Formula & System & Theory & Remark & E$_{kin}$(atom)/E$_{kin}$(mode) for the defect B farther from its nearest N & Modal KE fraction (N neighbour, 1.60 Å from defect B) & Modal KE fraction (N neighbour, 1.66 Å from defect B) & Mode kinetic energy fraction on N at 1.65 Å from the defect B atom (higher value of 2 such neighbors) & Mode kinetic energy fraction on N at 1.52 Å from the defect B atom (higher value of 2 such neighbors) & Modal KE fraction (N neighbour, 1.53 Å from defect B) \\
\hline
gallium nitride & B–B defect pair (B$_{\mathrm{Ga}}$–B$_{\mathrm{Ga}}$), charge +1, C1 symmetry, local vibrational mode: the 4th highest of 13 found about its light atoms & r2SCAN & further local modes may be missing & 0.47 & 0.10 & 0.07 & 0.07 & 0.06 & 0.05 \\